HSE run on wurtzite AlN in P63mc, Li on Al's site, charge -1, spin 1/2, about C3v symmetry, nucleus: Al with 4 N at 1.82 to 1.92 Å, 3.77 Å from the atom with the most spin, mean of 6 alike (remark: the isotropic part lacks core polarization) finished: principal ²⁷Al hyperfine value (smallest in size) = -0.74 MHz, principal ²⁷Al hyperfine value (middle in size) = -1.67 MHz, principal ²⁷Al hyperfine value (largest in size) = -1.77 MHz